Calculated properties

Crystal; Space group; Theory; Electron effective mass [m0]
monoclinic Ag3NiF6; P2_1/c, #14; r2SCAN+U; 2.50